DFT results

Task: estimate the r2SCAN+rVV10 result for a loss peak (mostly the O-H stretch of weakly hydrogen-bonded OH bonded to Si) in the infrared difference spectrum (after less before, reacting groups only, field normal to the surface, 20 cm-1 line width) of the step O-MoCl4* + BEt3 → O-MoEtCl3* + BEt2Cl (earlier: MoCl5 binds at O-H and loses Cl as HCl) on α-cristobalite SiO2(101) with 4.9 single silanols per nm² (1.6 nm² cell) (remark: such values missed their lab check in r2SCAN+rVV10; the product may have lower forms).
Answer: harmonic normal-mode frequency 3677 cm^-1